Calculated properties

Sn4Ge5Si5 in R3m, +1% biaxial strain in the (0001) plane by vdW-DF2 => volume 28.6 Å^3/atom
Mn₂NZn₂ in P4/mmm, tetragonal, in the Mn₂Cu₂N lattice by r²SCAN => electronic density of states near the Fermi level (within about 0.2 eV) 0.433 states/eV per atom, spin polarisation of the electronic states near the Fermi level -8.28 %, maximum spin magnetic moment on a single atom 3.597 μB
CoIn₆ in P4/mmm, tetragonal, uniaxial strain ε = +2% along [100] by GGA-PBEsol => volume 22.8 Å^3/atom
Pb₃Si in Pmma, orthorhombic by MACE-MPA-0 (machine-learned potential) => bulk modulus B0 34 GPa
Co₃Fe₈MnPd₄ in P4mm, tetragonal by HSEsol => theoretical energy gap 0.00 eV
rock-salt AlP by MACE-MPA-0 (machine-learned potential) => volume 16.2 Å^3/atom
Co₃NiPd₂Pt₂ in I4̄m2, tetragonal, +1.5% biaxial strain parallel to (100) by BEEF-vdW => spin polarisation of the electronic states near the Fermi level -69.45 %, maximum spin magnetic moment on a single atom 1.933 μB
GeSn6C in R3m by MACE-MPA-0 (machine-learned potential) => elastic tensor component C44 10.31 GPa, ν_VRH 0.392, empirically predicted hardness HV 1.670 GPa, isotropic aggregate VP 3.330 km/s, vt (polycrystal) 1.405 km/s, θD from the mean sound velocity 153.0 K